Calculated properties

Crystal & Case & Functional & Remark & Result \\
\hline
bare ruthenium(0001) & reaction [C5H6O2]H* + HfCl4 → [C5H6O2]HfCl3* + HCl at a full inhibitor layer of acetylacetone (enol) (bound by Hacac → C5H7O2* + ½ H2; 2.5 per nm²), lateral cell area: 1.57 nm² & rev-vdW-DF2//r2SCAN+rVV10 & not checked against measurements & transition-state energy relative to the separated reactants 0.31 eV; activation barrier relative to the adsorbed state 1.30 eV; reaction energy between isolated reactants and isolated products -0.48 eV \\
bare tungsten(110) & reaction HfCp(NMe2)3 → Hf(C5H5)(NMe2)2* + NMe2* (HfCp(NMe2)3 = (cyclopentadienyl)tris(dimethylamido)hafnium) at a full inhibitor layer of benzotriazole (bound by benzotriazole → C6H5N3*; 2.0 per nm²), lateral cell area: 1.48 nm² & optB88-vdW//r2SCAN+rVV10 & not checked against measurements; an unconfirmed saddle & transition-state energy relative to the separated reactants 1.44 eV; activation barrier relative to the adsorbed state 2.78 eV; shift of the transition-state energy by the inhibitor, inhibited less uninhibited surface, each at its best site 3.67 eV \\
Si$_{32}$C$_{16}$O$_{48}$H$_{32}$ model of organosilicate glass (SiCOH) in which one bridge in four is CH$_2$ & reaction Si-O + H2O → Si-OH + H-O of one molecule with one Si-O bond, avg. over 3 typical bond sites & r2SCAN on r2SCAN+rVV10 geometries & barely checked against measurements; the glass is a bond-switching model; probably about 0.2 eV too low, to judge by coupled cluster on molecules & reaction barrier measured from the free molecule and the empty glass 1.59 eV; barrier height from the molecule's lowest-energy configuration adjacent to the bond 1.96 eV \\
amorphous HfO$_2$ surface bearing 6.7 OH groups per nm² & reaction O-H* + Hf(NEtMe)4 → O-Hf(NEtMe)3* + HNEtMe (Hf(NEtMe)4 = tetrakis(ethylmethylamido)hafnium) at a full inhibitor layer of aniline (bound by aniline + OH* → C6H6N* + H2O; 4.2 per nm²), lateral cell area: 1.19 nm² & ωB97M-V//r2SCAN+rVV10 & not checked against measurements; a surface atom is drawn up, over an unknown barrier; an unconfirmed saddle; one patch of a glass that a learned potential made & transition-state energy relative to the separated reactants 1.17 eV; shift of the transition-state energy by the inhibitor, inhibited less uninhibited surface, each at its best site 3.42 eV \\
amorphous Si$_{40}$O$_{40}$N$_{18}$C$_{10}$H$_{14}$ cell representing SiOCN with 11 at.% H & reaction Si-N + H2 → Si-H + H-N of one molecule with one Si-N bond, avg. over 3 typical bond sites & PBE0-D3(BJ) on r2SCAN+rVV10 geometries & barely checked against measurements; the glass is a bond-switching model; probably about 0.2 eV too low, to judge by coupled cluster on molecules; at some sites the attacked bond doesn't fully break; at some sites a higher saddle may lie on the way & reaction barrier measured from the free molecule and the empty glass 2.51 eV; barrier height from the molecule's lowest-energy configuration adjacent to the bond 1.69 eV \\
amorphous Al$_2$O$_3$ surface bearing 7.2 OH groups per nm² & reaction [CH3O3S]* + MoCl5 → Cl* + [CH3O3S]MoCl4 at a full inhibitor layer of methanesulfonic acid (bound by MeSO3H + OH* → CH3SO3* + H2O; 3.6 per nm²), lateral cell area: 1.11 nm² & HSE06-D3(BJ)//r2SCAN+rVV10 & not checked against measurements; from a constrained structure, not a true saddle; one patch of a glass that a learned potential made; the slab has a lower form; the true top may be higher & transition-state energy relative to the separated reactants 0.12 eV; activation barrier relative to the adsorbed state 1.35 eV \\
a-SiC:H (42 at.% H, Si$_{40}$C$_{44}$H$_{60}$) & reaction Si-Si + HCl → Si-Cl + H-Si of one molecule with one Si-Si bond, for cleavage of one typical 2.39 Å bond between the Si under attack (bound to 1 H, 2 C, 1 Si) and the departing Si (bound to 2 C, 2 Si, at 95°, 115° and 130° to that bond) & rev-vdW-DF2 on r2SCAN+rVV10 geometries & barely checked against measurements; the glass is a bond-switching model; probably about 0.2 eV too low, to judge by coupled cluster on molecules; the highest of 2 saddles & reaction barrier measured from the free molecule and the empty glass 2.25 eV; barrier height from the molecule's lowest-energy configuration adjacent to the bond 1.83 eV \\
amorphous SiO$_2$ surface bearing 4.1 OH groups per nm² & reaction [CHO2]* + Ru(EtCp)2 → EtCp* + [CHO2]Ru(EtCp) (Ru(EtCp)2 = bis(ethylcyclopentadienyl)ruthenium) at a full inhibitor layer of HCOOH (bound by HCOOH + OH* → CHO2* + H2O; 4.1 per nm²), lateral cell area: 1.45 nm² & r2SCAN+rVV10 & not checked against measurements; from a constrained structure, not a true saddle; one patch of a glass that a learned potential made; the slab has a lower form & transition-state energy relative to the separated reactants 2.59 eV; activation barrier relative to the adsorbed state 3.46 eV \\
wurtzite CoO(0001) with 5.7 bridging OH per nm² (a model of cobalt's native oxide) & reaction [C2H3O2]* + Ru(tmm)(CO)3 → [C2H3O2]Ru(tmm)(CO)2* + CO (Ru(tmm)(CO)3 = tricarbonyl(trimethylenemethane)ruthenium) at a full inhibitor layer of acetic acid (bound by AcOH + OH* → C2H3O2* + H2O; 5.7 per nm²), less one molecule per cell,, 1.40 nm² cell & rev-vdW-DF2//r2SCAN+rVV10 & not checked against measurements; an unconfirmed saddle; this method nearly closes the oxide's gap & transition-state energy relative to the separated reactants 2.25 eV; activation barrier relative to the adsorbed state 2.83 eV \\
bare copper(111) & reaction Zr(NMe2)4 → Zr(NMe2)3* + NMe2* (Zr(NMe2)4 = tetrakis(dimethylamido)zirconium) at a full inhibitor layer of acetic acid (bound by AcOH → C2H3O2* + ½ H2; 6.7 per nm²), lateral cell area: 1.48 nm² & optB88-vdW//r2SCAN+rVV10 & not checked against measurements; an unconfirmed saddle; the inhibitors move aside, over an unknown barrier & transition-state energy relative to the separated reactants 0.55 eV; activation barrier relative to the adsorbed state 1.33 eV; shift of the transition-state energy by the inhibitor, inhibited less uninhibited surface, each at its best site 1.63 eV \\
a-MoO$_3$ with 4.1 OH/nm² (Mo native oxide model) & reaction [C6H6N]* + MoO2Cl2 → Cl* + [C6H6N]MoO2Cl at a full inhibitor layer of aniline (bound by aniline + OH* → C6H6N* + H2O; 2.7 per nm²), lateral cell area: 1.46 nm² & HSE06-D3(BJ)//r2SCAN+rVV10 & not checked against measurements; an unconfirmed saddle; its electronic state is in doubt; one patch of a glass that a learned potential made & transition-state energy relative to the separated reactants 0.34 eV; activation barrier relative to the adsorbed state 1.20 eV \\
bare molybdenum(110) & reaction MoO2(acac)2 → MoO(acac)2* + O* (MoO2(acac)2 = bis(acetylacetonato)dioxomolybdenum) at a full inhibitor layer of acetic acid (bound by AcOH → C2H3O* + O* + ½ H2; 3.9 per nm²), lateral cell area: 1.54 nm² & r2SCAN+rVV10 & not checked against measurements & transition-state energy relative to the separated reactants -2.68 eV; activation barrier relative to the adsorbed state 0.54 eV; shift of the transition-state energy by the inhibitor, inhibited less uninhibited surface, each at its best site 3.66 eV \\
amorphous Si3N4 with 4.3 NH2 and 4.3 NH per nm² & reaction N-H* + Ru(PhEt)(Et-chd) → N-Ru(Et-chd)(PhEt·H)* (Ru(PhEt)(Et-chd) = (1-ethyl-1,4-cyclohexadiene)(ethylbenzene)ruthenium) at a full inhibitor layer of acetic acid (bound by AcOH + NH2* → C2H3O2* + NH3; 4.3 per nm²), 1.16 nm² cell & rev-vdW-DF2//r2SCAN+rVV10 & not checked against measurements; its edge-sharing tetrahedra may be unusually reactive; one patch of a glass that a learned potential made; the slab has a lower form & transition-state energy relative to the separated reactants 2.54 eV; shift of the transition-state energy by the inhibitor, inhibited less uninhibited surface, each at its best site 1.49 eV; ΔE, separated reactants → adsorbed products 2.15 eV \\
amorphous Ta$_2$O$_5$ surface bearing 4.7 OH groups per nm² & reaction O-[C5H13O2Si]* + MoO2Cl2 → O-MoOCl2(O[C5H13O2Si])* at a full inhibitor layer of trimethoxy(propyl)silane (bound by Si(nPr)(OMe)3 + H* → SiC5H13O2* + CH4O; 1.6 per nm²), lateral cell area: 1.27 nm² & rev-vdW-DF2//r2SCAN+rVV10 & not checked against measurements; one patch of a glass that a learned potential made; the slab has a lower form & transition-state energy relative to the separated reactants 0.56 eV; activation barrier relative to the adsorbed state 1.37 eV; ΔE, separated reactants → adsorbed products -0.61 eV \\
hydroxylated monoclinic ZrO$_2$($\bar{1}$11) with 4.5 bridging OH nm⁻² & reaction Ru(tmm)(CO)3 → Ru(tmm)(CO)2* + CO (Ru(tmm)(CO)3 = tricarbonyl(trimethylenemethane)ruthenium) at a full inhibitor layer of aniline (bound by aniline + OH* → C6H6N* + H2O; 2.3 per nm²), less one molecule per cell,, lateral cell area: 1.33 nm² & HSE06-D3(BJ)//r2SCAN+rVV10 & not checked against measurements; an unconfirmed saddle & transition-state energy relative to the separated reactants 0.75 eV; activation barrier relative to the adsorbed state 1.85 eV; shift of the transition-state energy by the inhibitor, inhibited less uninhibited surface, each at its best site 0.04 eV \\
Si$_2$N$_2$O in non-crystalline form & reaction Si-O + HCl → Si-Cl + H-O of one molecule with one Si-O bond, lowest value found among bonds of this type & r2SCAN on r2SCAN+rVV10 geometries & barely checked against measurements; a learned potential made the glass; probably about 0.2 eV too low, to judge by coupled cluster on molecules; the molecule may have easier ways to react; the attacked bond doesn't fully break & reaction barrier measured from the free molecule and the empty glass 0.71 eV \\
amorphous TiO2 with 4.1 OH per nm² & reaction Ru(tmm)(CO)3 → Ru(tmm)(CO)2* + CO (Ru(tmm)(CO)3 = tricarbonyl(trimethylenemethane)ruthenium) at a full inhibitor layer of ethanol (bound by EtOH + OH* → C2H5O* + H2O; 4.1 per nm²), 1.46 nm² cell & r2SCAN+rVV10 & not checked against measurements; one patch of a glass that a learned potential made & transition-state energy relative to the separated reactants 1.35 eV; activation barrier relative to the adsorbed state 2.05 eV; shift of the transition-state energy by the inhibitor, inhibited less uninhibited surface, each at its best site 0.37 eV; ΔE, separated reactants → adsorbed products 0.69 eV; reaction energy between isolated reactants and isolated products 0.89 eV \\
hydrogenated silicon-rich silicon nitride (SRN, a-SiN:H, H atomic fraction 13%) represented by Si$_{52}$N$_{56}$H$_{16}$ & reaction Si-H + H2O → Si-OH + H2 of one molecule with one Si-H bond, at one 1.48 Å bond picked as typical, with the attacked Si bonded to 1 H, 2 N and 1 Si, and the leaving H to 1 Si & r2SCAN+rVV10 & barely checked against measurements; the glass is a bond-switching model; probably about 0.2 eV too low, to judge by coupled cluster on molecules & reaction barrier measured from the free molecule and the empty glass 1.30 eV; barrier height from the molecule's lowest-energy configuration adjacent to the bond 1.47 eV \\
clean TiN(100) & reaction [C4H9S]* + WF6 → F* + [C4H9S]WF5 at a full inhibitor layer of butanethiol (bound by BuSH → C4H9S* + ½ H2; 5.6 per nm²), lateral cell area: 1.78 nm² & optB88-vdW//r2SCAN+rVV10 & not checked against measurements; from a constrained structure, not a true saddle; the constraint may raise the top; the reference layer relaxed to a lower form; the top may be a constrained point on the way into the layer & transition-state energy relative to the separated reactants 1.23 eV \\
clean NiAl(110) & reaction [C6H6N]* + HfCl4 → Cl* + [C6H6N]HfCl3 at a full inhibitor layer of aniline (bound by aniline → C6H6N* + ½ H2; 4.3 per nm²), lateral cell area: 0.92 nm² & rev-vdW-DF2//r2SCAN+rVV10 & not checked against measurements; a lower path may exist; from a constrained structure, not a true saddle & transition-state energy relative to the separated reactants 1.70 eV; activation barrier relative to the adsorbed state 2.01 eV \\
bare Co(0001) & reaction CoCp2 → C10H9Co* + H* (by C-H scission; CoCp2 = bis(cyclopentadienyl)cobalt), 0.84 nm² cell & r2SCAN+rVV10 & this method missed its lab check on barriers & transition-state energy relative to the separated reactants -1.00 eV \\
Si(100)-(2×1), with one Cl on each dimer atom & etch step Cl(g) → Cl (on the site's own Si), with the surface's Ge-Si (the named bond) parted (the first reaction of Cl• near the Si-Ge back bond of (*Ge)(*Si)SiCl2; once the site has reacted with 1 Cl2; Ge in place of one of the site's Si neighbours), 1.18 nm² cell & rev-vdW-DF2//r2SCAN+rVV10 & r2SCAN+rVV10 missed its lab check on barriers; another bond may react more easily; includes the strain of a crowded layer; semilocal DFT tends to lower or remove radicals' barriers; the path was followed in a higher electronic state; the saddle may be that of another motion; without the halogen atom's spin-orbit coupling & transition-state energy relative to the separated reactants -0.52 eV \\
amorphous InGaZnO$_4$ surface bearing 6.9 OH groups per nm² & reaction O-H* + Hf(NMe2)4 → O-Hf(NMe2)3* + HNMe2 (Hf(NMe2)4 = tetrakis(dimethylamido)hafnium) at a full inhibitor layer of aniline (bound by aniline + OH* → C6H6N* + H2O; 4.3 per nm²), lateral cell area: 1.16 nm² & rev-vdW-DF2//r2SCAN+rVV10 & not checked against measurements; a higher saddle may lie on the way; may be too low, as electrons probably enter the slab's coarsely sampled conduction band; one patch of a glass that a learned potential made; the slab has a lower form & transition-state energy relative to the separated reactants 3.09 eV; activation barrier relative to the adsorbed state 3.78 eV; shift of the transition-state energy by the inhibitor, inhibited less uninhibited surface, each at its best site 4.72 eV \\
bare Pt(111) & reaction MoCl5 → MoCl4* + Cl* at a full inhibitor layer of trimethoxy(propyl)silane (bound by Si(nPr)(OMe)3 → SiC6H15O3* + ½ H2; 1.8 per nm²), less one molecule per cell,, 1.67 nm² cell & r2SCAN+rVV10 & not checked against measurements & transition-state energy relative to the separated reactants -3.49 eV; activation barrier relative to the adsorbed state 0.20 eV; shift of the transition-state energy by the inhibitor, inhibited less uninhibited surface, each at its best site -0.39 eV; ΔE, separated reactants → adsorbed products -3.69 eV \\